First-principles data

- β-Al2TiO5 in Cmcm, -1.2% biaxial strain in the (001) plane: PBEsol electron band mass 2.30 m_0